First-principles data

r2SCAN+rVV10 gives an Au-for-Ni substitution (Au(Ni)) in cubic NiO (dopant: Au, 6.25%) (remark: not the ground state) a net spin magnetization integrated over the cell of 29 μ_B and a largest local magnetic moment (spin contribution) of 1.701 μ_B.
RS-DDH gives a Pb-for-Al substitution (Pb(Al)) (site 4 of 5) in monoclinic Al5In3N8 (Cm) (1/10 substitution) (remark: doubtful) a net spin magnetization integrated over the cell of 0.500 μ_B and a largest local magnetic moment (spin contribution) of 0.136 μ_B.